PbSb2O6-type CaSb2O6 [P-31m], at 600 K by r²SCAN -> median speed (heat carriers along the worst direction) 1.7 km/s, median lifetime (heat carriers along the worst direction) 7.3 ps
Ba$_4$NdMn$_3$O$_{12}$ [R-3m], T/K = 300 by r²SCAN+U -> frequency below which heat is carried (50%) 79 cm-1, frequency below which heat is carried (90%) 317 cm-1
BiIrS [P2$_1$3] by HSE06 with spin–orbit coupling -> undoped carriers of each sign (600 K) 1.3e+15 per cm³, undoped carriers of each sign (900 K) 1.4e+17 per cm³
Y6SeO12 [R-3], at 600 K by r²SCAN -> median free path (heat carriers) 18 nm, median speed (heat carriers) 3.5 km/s, median lifetime (heat carriers) 4.9 ps
BiInO$_3$ [Pnma], T/K = 300 by r²SCAN -> lattice thermal conductivity 2.7 W/(m K), isotopically pure lattice thermal conductivity 2.7 W/(m K), lattice thermal conductivity in 100 nm grains 2.1 W/(m K), lattice thermal diffusivity 1.0 mm²/s, isochoric heat capacity 2.55 MJ/(m³ K), heat capacity weighted anharmonic linewidth percent of frequency 4.3
CuFe$_2$InSe$_4$ [I-42m], T/K = 300 by r²SCAN -> lattice thermal conductivity within one 100 nm grain (a) 3.8 W/(m K), lattice thermal conductivity within one 100 nm grain (b) 3.8 W/(m K), lattice thermal conductivity within one 100 nm grain (c) 3.5 W/(m K)
GeOF$_2$ [Pnna], positive charge carriers (holes) by HSE06 with spin–orbit coupling (remark: The holes are so heavy that they may hop rather than move in bands, which the calculation assumes) -> Seebeck coefficient at 900 K (doping 1e+18 per cm³) 894 μV/K, Seebeck coefficient at 900 K (doping 1e+19 per cm³) 695 μV/K, Seebeck coefficient at 900 K (doping 1e+20 per cm³) 497 μV/K, Seebeck coefficient at 900 K (doping 1e+21 per cm³) 297 μV/K
half-Heusler HfCoBi [F-43m] by r²SCAN -> isochoric specific heat at 298 K 0.159 J/(g K)
Ca2Nb2O7 [P21], at 300 K by r²SCAN -> cubic forces at classical thermal displacements percent of harmonic 15, four phonon percent of heat carrying phonons scattering 7, tunnelling percent of conductivity 34
ScRh$_3$O$_6$ [Cmmm] by r²SCAN (remark: has imaginary modes; may be too low, without LO-TO splitting) -> highest phonon frequency 751 cm-1
Y$_3$GaS$_6$ [Cmc2$_1$] by r²SCAN -> vibrational free energy (50 K) 38 meV/atom, vibrational free energy (100 K) 35 meV/atom, vibrational free energy (200 K) 20 meV/atom, vibrational free energy (298 K) -6 meV/atom, vibrational free energy (600 K) -126 meV/atom, vibrational free energy (1000 K) -343 meV/atom
Bi2(SeO4)(TeO3)2 [C2/c] by r²SCAN (remark: without LO-TO splitting) -> highest zone-center phonon frequency 865 cm⁻¹